Calculated properties

formula	system	theory	remark	result
CCCC on Si-terminated Mo3Si(110)	-	optB88-vdW//rev-vdW-DF2	the same calculation in rev-vdW-DF2 missed its lab check	ΔE_f [CH4(g)/H2(g) reference] 7.06 eV
oxygen vacancy in low-density amorphous InGaZnO4 (5.53 g/cm³)	mean over 3 sites with 1 In + 1 Ga + 1 Zn around the O site, Fermi level at the conduction band minimum, against ½O2	HSE06	a learned potential made the glass; not checked against measurements	formation energy at charge +2 4.19 eV
Co(CH2CCH2) adsorbed on Co(0001)	-	RPBE//rev-vdW-DF2	the same calculation in rev-vdW-DF2 missed its lab check	ΔE_f (vs. Co(s), CH4(g), H2(g)) 5.02 eV
CH(ads) on CoSi2(111) with Si termination and a precoverage of 16.1 Si/nm²	surface cell area 1.12 nm²	rev-vdW-DF2	this method missed its lab check on clean surfaces	ΔE_f [CH4(g)/H2(g) reference] 2.38 eV; change in adsorption energy relative to the clean surface (positive = weaker binding) 0.49 eV